{"compound": "amorphous indium gallium zinc oxide with an atomic ratio of In:Ga:Zn = 2:2:1", "system": "Ga atom (bonded to 4 O; 2.49 Å from the defect) at interstitial H (charge +1; as a hydroxyl; nearest metals Ga at 2.3 Å, Ga at 2.5 Å, Ga at 2.5 Å, In at 2.6 Å and Zn at 3.0 Å)", "method": "r2SCAN meta-GGA", "remark": "not checked against measurements; a learned potential made the glass; without the cell's charged background, about 0.2 eV higher per unit of positive charge; with the core hole its sign may differ", "Ga 1s XPS binding energy shift (initial-state approximation) referenced to the mean of all Ga sites in the defect-free film [eV]": 0.40, "initial-state ΔBE(Ga 1s) vs. the same atom without the defect [eV]": 0.26}
{"compound": "In-Ga-O in the amorphous phase (In:Ga at. ratio 1:2)", "system": "Ga atom (bonded to 4 O; 2.44 Å from the defect) at interstitial H (charge +1; as a hydroxyl; nearest metals Ga at 2.4 Å, In at 2.5 Å, Ga at 2.6 Å, In at 2.7 Å and Ga at 2.8 Å)", "method": "r2SCAN meta-GGA", "remark": "not checked against measurements; a learned potential made the glass; without the cell's charged background, about 0.2 eV higher per unit of positive charge; with the core hole its sign may differ", "Ga 1s XPS binding energy shift (initial-state approximation) referenced to the mean of all Ga sites in the defect-free film [eV]": -0.26, "initial-state ΔBE(Ga 1s) vs. the same atom without the defect [eV]": 0.03}
{"compound": "amorphous indium gallium zinc oxide with an atomic ratio of In:Ga:Zn = 1:1:2", "system": "Ga atom (bonded to 4 O; 2.66 Å from the defect) at interstitial H (charge +1; as a hydroxyl; nearest metals Ga at 2.5 Å, Zn at 2.6 Å, Zn at 2.6 Å, Ga at 2.7 Å and In at 2.7 Å)", "method": "r2SCAN meta-GGA", "remark": "not checked against measurements; a learned potential made the glass; without the cell's charged background, about 0.2 eV higher per unit of positive charge; with the core hole its sign may differ", "Ga 1s XPS binding energy shift (initial-state approximation) referenced to the mean of all Ga sites in the defect-free film [eV]": -0.14, "initial-state ΔBE(Ga 1s) vs. the same atom without the defect [eV]": 0.12}
{"compound": "Ga-Zn-O in the amorphous phase (Ga:Zn at. ratio 5:1)", "system": "Ga atom (bonded to 5 O; 2.91 Å from the defect) at interstitial H (charge -1; as H on metal; nearest metals Ga at 1.6 Å, Ga at 2.4 Å, Ga at 2.9 Å, Ga at 3.0 Å and Zn at 3.1 Å)", "method": "r2SCAN meta-GGA", "remark": "not checked against measurements; a learned potential made the glass; usually not the lowest form at this charge; without the cell's charged background, about 0.2 eV higher per unit of positive charge; with the core hole its sign may differ", "Ga 1s XPS binding energy shift (initial-state approximation) referenced to the mean of all Ga sites in the defect-free film [eV]": -0.12, "initial-state ΔBE(Ga 1s) vs. the same atom without the defect [eV]": -0.22}